crystal & space group & theory & remark & top zone-centre optical mode [1/cm] \\
\hline
SnTiS4 & #164 & PBE+D3(BJ) & without LO-TO splitting & 372 \\